compound & theory & remark & harmonic ΔG_ads at 200 °C, 10 Pa [eV] & harmonic ΔG_ads at 300 °C, 10 Pa [eV] & harmonic ΔG_ads at 400 °C, 10 Pa [eV] \\
\hline
NO adsorbed on Al/Cu-terminated θ-CuAl2 (101) slab & rev-vdW-DF2 & this method missed its lab check on binding energies & -1.85 & -1.59 & -1.34 \\